DFT results

[r2SCAN+U] La₂Fe₂O₇ in #227: B/G ratio = 3.80, transverse elastic wave velocity v_t = 2.70 km s⁻¹, mean acoustic wave velocity = 3.05 km s⁻¹, T_D = 389 K
[DFT (r2SCAN)] V6WFe in Amm2: B/G ratio = 2.66
[DFT (r2SCAN)] Sr2Pd4AgSn3 in P-4m2: B/G ratio = 7.08
[DFT (r2SCAN)] Zr3AuC2 in P63/mmc: B/G ratio = 2.10